SevenNet-l3i5 (machine-learned potential) predicts that a neutral missing aluminum atom (v_Al) in AlCo2Ti (P4/mmm, #123) (vs. pure elements, 32 atoms/cell) has an energy of formation of 2.98 eV.
r²SCAN gives neutral antisite aluminum on the arsenic sublattice (Al_As) (site 1 of 5) in Al4Ga4P3As5 (Pm, #6) (vs. pure elements, 32 atoms/cell) (remark: doubtful: it includes the strain energy of another functional's geometry) an energy of formation of 3.51 eV.
r²SCAN predicts that neutral antisite tantalum on the phosphorus sublattice (Ta_P) in NbTaP2O10 (P4mm, #99) (vs. pure elements, 28 atoms/cell) has an energy of formation of -0.52 eV.
r²SCAN gives a neutral missing titanium atom (v_Ti) (site 1 of 2) in BaSrTi2O6 (BST50) (R3m, #160) (vs. pure elements, 40 atoms/cell) an energy of formation of 16.00 eV.
PET-MAD-S 1.6 (machine-learned potential) predicts that neutral lithium at an interstitial site (Li_i) in cubic strontium stannate (vs. pure elements, 40 atoms/cell) has an energy of formation of -0.28 eV.
SevenNet-l3i5+D3(BJ) (machine-learned potential) predicts that neutral antisite tellurium on the selenium sublattice (Te_Se) in Zn2SeTe (R3m, #160) (vs. pure elements, 28 atoms/cell) has an energy of formation of 0.45 eV.
PET-OMat-S (machine-learned potential) predicts that a neutral N-on-C antisite (site 1 of 2) in Hf4C3N (R-3m) (32-atom cell, from the pure elements) has an energy of formation of -1.73 eV.
GGA-PBEsol predicts that a neutral Al vacancy in Co2Al (P-3m1) (36-atom cell, Al-rich) has an energy of formation of 3.29 eV.
r²SCAN predicts that a neutral Pb interstitial in Ag5SnPbO6 (P312) (26-atom cell, from the pure elements) has an energy of formation of 1.05 eV.
r²SCAN gives a neutral Cd interstitial in CaCd3 (Pm-3m) (32-atom cell, Cd-rich) (remark: doubtful) an energy of formation of -1.42 eV.
PET-OMat-S (machine-learned potential) predicts that neutral antisite aluminum on the gallium sublattice (Al_Ga) (site 5 of 5) in Al3Ga5N8 (P3m1, #156) (vs. pure elements, 48 atoms/cell) has an energy of formation of -1.91 eV.
MACE-MPA-0 (machine-learned potential) gives a neutral Ge vacancy (site 2 of 3) in Ge3Si5 (R3m) (32-atom cell, Ge-rich) an energy of formation of 2.42 eV.
SevenNet-0 (machine-learned potential) gives a neutral Ru vacancy in TiRuO4 (P-421m) (24-atom cell, from the pure elements) an energy of formation of 3.51 eV.
SevenNet-l3i5 (machine-learned potential) gives a neutral missing iron atom (v_Fe) in CoFeSi4 (R-3m, #166) (vs. pure elements, 24 atoms/cell) an energy of formation of 1.37 eV.
GGA-PBE predicts that a neutral missing oxygen atom (v_O) (site 3 of 6) in Zr3HfO8 (Pmm2, #25) (vs. pure elements, 24 atoms/cell) (remark: doubtful: it includes the strain energy of another functional's geometry) has an energy of formation of 5.74 eV.
GGA-PBE gives a neutral P-on-N antisite in GaAlNP (Pmm2) (under -0.5% of biaxial strain in the (001) plane ({001} on the underlying tetragonal axes), 32-atom cell, from the pure elements) an energy of formation of 0.21 eV.
GGA-PBE predicts that neutral antisite bismuth on the thallium sublattice (Bi_Tl) in TlBiS2 (thallium bismuth sulfide) (R-3m, #166) (biaxially strained by +1.5% in the (0001) plane, supercell of 28 atoms, pure-element chemical potentials) has an energy of formation of 1.05 eV.
PET-OMat-S (machine-learned potential) predicts that a neutral missing niobium atom (v_Nb) (6-fold site) in Nb2S3Te (P3m1, #156) (vs. pure elements, 24 atoms/cell) (remark: doubtful: it includes the strain energy of another functional's geometry) has an energy of formation of 5.66 eV.
GGA-PBEsol predicts that neutral boron at an interstitial site (B_i) in tetragonal tungsten disilicide (27-atom simulation cell, W-rich chemical potentials) has an energy of formation of 3.35 eV.
rSCAN predicts that neutral antisite rhodium on the scandium sublattice (Rh_Sc) in Rh3ScB (Pm-3m, #221) (vs. pure elements, 40 atoms/cell) (remark: doubtful: it includes the strain energy of another functional's geometry) has an energy of formation of 5.76 eV.
r²SCAN predicts that a neutral missing niobium atom (Va_Nb) in NbVC2 (R-3m, #166) (vs. pure elements, 28 atoms/cell) has an energy of formation of 4.27 eV.
r²SCAN gives a neutral P vacancy in zinc-blende AlP (F-43m) (54-atom cell, Al-rich) an energy of formation of 3.31 eV.
BLYP gives a neutral missing oxygen atom (v_O) (next to 4 Zn) in Zn2MgO3 (I-4m2, #119) (biaxially strained by -2.4% in the (001) plane, supercell of 30 atoms, pure-element chemical potentials) (remark: doubtful: it includes the strain energy of another functional's geometry) an energy of formation of 3.18 eV.
LDA predicts that neutral antisite antimony on the germanium sublattice (Sb_Ge) (site 1 of 2) in GaGe2SbTe5 (P3m1, #156) (vs. pure elements, 36 atoms/cell) (remark: doubtful: it includes the strain energy of another functional's geometry) has an energy of formation of -0.40 eV.